Simulation summary

crystal & symmetry & case & functional & result \\
\hline
monoclinic Hg$_{5}$SeTe$_{4}$ & Cm & (010) surface, film thickness 9.1 Å & GGA-PBEsol & nearest-neighbor distance averaged over all atoms 2.706 Å; slab thickness between the outermost nuclei 7.440 Å; shortest interatomic distance 2.596 Å \\
monoclinic GeSi$_{3}$C & Cm & (010) surface, film thickness 3.5 Å & GGA-PBE & computed minimum direct energy gap 1.379 eV \\